DFT results

[r2SCAN] a-InGaZnO4 at a low density of 4.75 g/cm³, O atom (bonded to 3 In at 2.09 to 2.14 Å), defect-free, quenched sample 8 (remark: such values missed their lab check; a learned potential made the glass): nuclear quadrupole coupling constant C_Q of ¹⁷O = 5.52 MHz, quadrupole asymmetry parameter η = 0.49